Computed values

zinc-blende ZnS, (110) face, 9.5 Å film by PBE (remark: doubtful: it includes the strain energy of another functional's geometry) => specific surface energy 0.41 J/m2
MnP-type PdSi, (001) face, 9.1 Å film by PBEsol => specific surface energy 1.81 J/m2
Li3Cd (Fm-3m), (110) surface, 9.3 Å film by PBE+D3 (remark: doubtful: it includes the strain energy of another functional's geometry) => specific surface energy 0.92 J/m2
FeSi-type PtAl, (110) face, 3.4 Å film by PBEsol => specific surface energy 1.87 J/m2
Cd2MgSe3 (I-4m2), (100) surface, 8.6 Å film by PBEsol => specific surface energy 0.38 J/m2
hexagonal WSi₂ (P6₂22), (0001) face, 11.0 Å film by PBEsol => specific surface energy 2.19 J/m2
ZnSiN2 (R3m), (11-20) surface, 9.2 Å film by MACE-MPA-0 (machine-learned potential) => specific surface energy 0.94 J/m2
RuTi (Pm3̄m), (110) face, 6.4 Å film by PBEsol (remark: doubtful: it includes the strain energy of another functional's geometry) => specific surface energy 2.85 J/m2
Fe₄Ni (I4/mmm), (001) face, 7.1 Å film by EAM (force field) => specific surface energy 1.73 J/m2
RuIrZnSn (P4mm), (110) face, 6.6 Å film by PBE (remark: doubtful: it includes the strain energy of another functional's geometry) => specific surface energy 1.39 J/m2
AuCu₃Sn₄ (P3̄m1), (101̄0) face, 3.6 Å film by MACE-MPA-0 (machine-learned potential) => specific surface energy 0.50 J/m2
CdAs (Pbca), (001) face, 8.2 Å film by MACE-MPA-0 (machine-learned potential) => specific surface energy 0.37 J/m2
MoSiC₂ (R3m), (112̄0) face, 6.2 Å film by MACE-MPA-0 (machine-learned potential) => specific surface energy 1.99 J/m2
K3PtO2 (P42/mnm), (100) surface, 9.4 Å film by SevenNet-0 (machine-learned potential) => specific surface energy 0.35 J/m2
CuPt-ordered AlGaAs2 (R3m), (11-20) surface, 6.1 Å film by WC (remark: doubtful: it includes the strain energy of another functional's geometry) => specific surface energy 0.81 J/m2
FePd (R-3m), (10-10) surface, 3.9 Å film by SevenNet-l3i5 (machine-learned potential) => specific surface energy 1.33 J/m2
Ni2AsI (P-6m2), (11-20) surface, 5.6 Å film by PBE => specific surface energy 0.27 J/m2
HfSnO₄ (P2₁/c), (001) face, 10.8 Å film by PBE => specific surface energy 1.29 J/m2
KZn₂Ga₂ (P4/nmm), (100) face, 4.4 Å film by LDA => specific surface energy 0.74 J/m2
NiAl₃ (C2/m), (010) face, 4.2 Å film by PBE (remark: doubtful: it includes the strain energy of another functional's geometry) => specific surface energy 1.22 J/m2
HfZrCN (R3m), (112̄0) face, 9.8 Å film by SevenNet-l3i5 (machine-learned potential) => specific surface energy 2.64 J/m2
HfMoN2 (Pnnm), (100) surface, 7.5 Å film by PBEsol => specific surface energy 2.37 J/m2
PdZnAl₄ (R3̄m), (112̄0) face, 4.2 Å film by PBEsol => specific surface energy 1.25 J/m2
Pt2GaSb (Pmn21), (100) surface, 7.6 Å film by PBEsol => specific surface energy 1.18 J/m2